Computed values

Calculations on rhombohedral GaAl(BO3)2 (R-3, No. 148) (temperature: 300) with r2SCAN yield a c-axis lattice thermal conductivity at 300 K from the Boltzmann transport equation with r2SCAN of 19.63 W/m-K. Calculations on hexagonal WMoN4 (P-6m2, No. 187) (temperature: 300) with r2SCAN yield a c-axis lattice thermal conductivity at 300 K from the Boltzmann transport equation with r2SCAN of 96.63 W/m-K and a κ_L(isotopically pure)/κ_L(natural) − 1 (r2SCAN, 300 K) of 31.5 %. With r2SCAN, we obtain for trigonal Al2Ta6O11 (P-3m1, No. 164) (temperature: 300) a c-axis lattice thermal conductivity at 300 K from the Boltzmann transport equation with r2SCAN of 17.93 W/m-K. Calculations on Se2S (P21/c) (temperature: 300) with r2SCAN+rVV10 yield a c-axis lattice thermal conductivity at 300 K from the Boltzmann transport equation with r2SCAN of 0.60 W/m-K.